First-principles data

Q: What does LDA on r2SCAN+rVV10 geometries give for a nonpolar o-phase (Pbcn) Hf₀.₅Zr₀.₅O₂ (100) film with 6 layers of metal ions and vacuum on both sides (indexed on a 4.9 × 5.7 × 5.2 Å cell, Hf and Zr in alternate planes, with 2 H2O taken up on each face per 30 Å² cell) (remark: the same calculation in r2SCAN+rVV10 missed its lab check; the bare film is only metastable)?
A: The energy change from the bare film (per H2O taken up, negative if favorable) is -2.244 eV.

Q: What does LDA on r2SCAN+rVV10 geometries give for a polar o-phase (Pca21) HfO₂ (011) film with 8 layers of metal ions and vacuum on both sides (polar axis c, 1×2 cell, with 1 × (F⁻ added on the positive face and O replaced by F on the negative face) per 74 Å² cell) (remark: not checked against measurements; includes the effect of the field from its faces' net charge; the bare film is only metastable)?
A: The energy change from the bare film (per pair of charges put on the faces, taking up HF and giving off H2O, negative if favorable) is -4.427 eV.